DFT results

Within SCAN, a two-dimensional (2D) nanosheet of tungsten disulfide is found to have an E_vac − E_CBM of 4.06 eV. Within GGA-PBEsol, a two-dimensional (2D) nanosheet of ordered MoS1.5Se0.5 (remark: doubtful) is found to have an E_vac − E_CBM of 3.84 eV. A two-dimensional (2D) nanosheet of tin disulfide was studied in HSE, where its E_vac − E_CBM equals 5.05 eV. A two-dimensional (2D) nanosheet of germanium monosulfide was studied in GGA-PBEsol, where its E_vac − E_CBM equals 3.34 eV. Within PBE0@PBE, a sheet of InS is found to have an E_vac − E_CBM of 3.82 eV. A two-dimensional (2D) nanosheet of PbMnCl2I2 (+4.8% biaxial strain in its plane) was studied in GGA-PBEsol, where its E_vac − E_CBM equals 4.13 eV. Within r²SCAN, a two-dimensional (2D) nanosheet of tin selenide (+4.8% biaxial strain in its plane) is found to have an E_vac − E_CBM of 3.40 eV. A two-dimensional (2D) nanosheet of W3S5Te was studied in GGA-PBEsol (remark: doubtful), where its E_vac − E_CBM equals 3.34 eV. A two-dimensional (2D) nanosheet of GeSSe was studied in HSE03 (remark: doubtful), where its E_vac − E_CBM equals 5.70 eV. A sheet of SnSeTe (+3.6% biaxial strain in its plane) was studied in GGA-PBEsol (remark: doubtful), where its E_vac − E_CBM equals 5.31 eV. A two-dimensional (2D) nanosheet of chromium silicon telluride was studied in DFT-LDA, where its E_vac − E_CBM equals 4.71 eV. Within DFT-LDA, a sheet of WMoO4 is found to have an E_vac − E_CBM of 5.65 eV. A two-dimensional (2D) nanosheet of tungsten ditelluride (+0.8% uniaxial strain in its plane, at right angles to a shortest lattice vector) was studied in GGA-PBEsol, where its E_vac − E_CBM equals 3.59 eV. A sheet of Cr2I2ClBr3 (-0.5% biaxial strain in its plane) was studied in SCAN (remark: doubtful), where its E_vac − E_CBM equals 4.72 eV. Within HSEsol, a sheet of WMo3O12 (+2% uniaxial strain in its plane, at right angles to a shortest lattice vector) (remark: doubtful) is found to have an E_vac − E_CBM of 8.03 eV. A two-dimensional (2D) nanosheet of ordered Hg0.5Zn0.5I2 was studied in HSE, where its E_vac − E_CBM equals 4.02 eV. A sheet of Sn2SiGeSe8 was studied in PW91, where its E_vac − E_CBM equals 5.64 eV. Within HSE, a two-dimensional (2D) nanosheet of ordered In0.5Ga0.5Se (+0.75% biaxial strain in its plane) (remark: doubtful) is found to have an E_vac − E_CBM of 4.33 eV. Within PBE+D3(BJ), a two-dimensional (2D) nanosheet of boron antimonide (+2.4% biaxial strain in its plane) is found to have an E_vac − E_CBM of 4.23 eV. A two-dimensional (2D) nanosheet of ordered Hf0.5Ti0.5S3 (-1% biaxial strain in its plane) was studied in r²SCAN (remark: doubtful), where its E_vac − E_CBM equals 5.20 eV. A two-dimensional (2D) nanosheet of WCrO6 (tungsten chromium oxide) was studied in GGA-PBEsol (remark: doubtful), where its E_vac − E_CBM equals 8.09 eV. Within GGA-PBE, a two-dimensional (2D) nanosheet of zirconium disulfide is found to have an E_vac − E_CBM of 5.38 eV. Within GGA-PBEsol, a sheet of RbI is found to have an E_vac − E_CBM of 1.65 eV. A two-dimensional (2D) nanosheet of SnP2S6 (+4% biaxial strain in its plane) was studied in HSE, where its E_vac − E_CBM equals 5.13 eV. A two-dimensional (2D) nanosheet of cobalt chloride was studied in r²SCAN, where its E_vac − E_CBM equals 5.40 eV. Within r²SCAN, a two-dimensional (2D) nanosheet of platinum diselenide is found to have an E_vac − E_CBM of 4.38 eV. Within r²SCAN, a two-dimensional (2D) nanosheet of bismuth telluroiodide (remark: doubtful) is found to have an E_vac − E_CBM of 4.42 eV. A two-dimensional (2D) nanosheet of LaYGeI2 (-0.75% biaxial strain in its plane) was studied in GGA-PBE (remark: doubtful), where its E_vac − E_CBM equals 4.53 eV. A two-dimensional (2D) nanosheet of ordered Ge0.5Sn0.5I2 (+0.75% biaxial strain in its plane) was studied in HSE06+D3(BJ), where its E_vac − E_CBM equals 3.87 eV. Within GGA-PBEsol, a sheet of CdCl2 is found to have an E_vac − E_CBM of 3.94 eV. A sheet of GeBi2Te4 was studied in GGA-PBE, where its E_vac − E_CBM equals 4.25 eV. Within HSE06@PBE, a two-dimensional (2D) nanosheet of molybdenum disulfide (-1.6% biaxial strain in its plane) is found to have an E_vac − E_CBM of 3.61 eV.